DFT results

β-TaNO (P21/c), Ga substituting for Ta, 1 in 8 / HSE / lattice parameter a 5.022 Å / lattice constant b 4.922 Å / lattice parameter c 5.244 Å / mean dopant-site bond length (CN = 7) 2.131 Å / change in average atomic volume 0.549 %